1. Br2 F5 K3 Mn2 (No. 139): r2SCAN+U shifted to the HSE06 gap index of refraction at 589 nm for light polarized perpendicular to the c-axis 1.60, n (E ∥ c, λ = 589 nm) 1.65
2. CmV(PO4)2 (C2): r2SCAN+U shifted to the HSE06 gap refractive index along the b axis at 589 nm 1.77, refractive index at 589 nm at 33° to the c axis 1.80, refractive index at 589 nm for light polarized at 36° to a 1.86
3. Au1 Cu1 S4 (No. 13): r2SCAN shifted to the HSE06 gap refractive index at 589 nm nearly normal to the bc plane 2.93, refractive index along the b axis at 589 nm 2.79, refractive index at 589 nm at 10° to the c axis 3.73
4. C9H10N4O4 (No. 2): r2SCAN+rVV10 shifted to the HSE06 gap refractive index for 589 nm light polarised at an angle of 39° to the b-axis 1.50, refractive index at 589 nm for light polarized at 48° to a 2.15, refractive index at 589 nm at 37° to the c axis 2.68
5. Al3 B4 O12 Tl1 (No. 155): r2SCAN shifted to the HSE06 gap index of refraction at 589 nm for light polarized perpendicular to the c-axis 1.90, n (E ∥ c, λ = 589 nm) 1.78
6. TeSe2 (P21): r2SCAN+rVV10 shifted to the HSE06 gap refractive index at 589 nm at 3° to the c axis 3.70, refractive index along the b axis at 589 nm 4.05, refractive index at 589 nm nearly normal to the bc plane 4.73
7. K3LiCe3S8 (R-3m): r2SCAN+rVV10 shifted to the HSE06 gap index of refraction at 589 nm for light polarized perpendicular to the c-axis 3.14, n (E ∥ c, λ = 589 nm) 2.37
8. baddeleyite-type tantalum oxide nitride: r2SCAN shifted to the HSE06 gap refractive index at 589 nm nearly normal to the bc plane 2.69, refractive index at 589 nm at 4° to the c axis 2.79, refractive index along the b axis at 589 nm 2.93
9. C5H6ClCrNO3 (No. 9): r2SCAN+rVV10 shifted to the HSE06 gap refractive index at 589 nm for light polarized at 38° to a 1.73, refractive index at 589 nm at 33° to the c axis 1.99, refractive index along the b axis at 589 nm 1.99
10. Bi2 K3 Pu1 Se6 (No. 12): r2SCAN+rVV10 shifted to the HSE06 gap refractive index at 589 nm normal to the ab plane 2.48, refractive index n along [100] at λ = 589 nm 2.73, refractive index along the b axis at 589 nm 2.74
11. ordered CaI1.5Br0.5 (No. 164): r2SCAN+rVV10 shifted to the HSE06 gap index of refraction at 589 nm for light polarized perpendicular to the c-axis 1.94, n (E ∥ c, λ = 589 nm) 1.92
12. nitrosyl fluoride (No. 19): r2SCAN+rVV10 shifted to the HSE06 gap refractive index n along [100] at λ = 589 nm 1.67, refractive index along the b axis at 589 nm 1.76, n (E ∥ c, λ = 589 nm) 1.47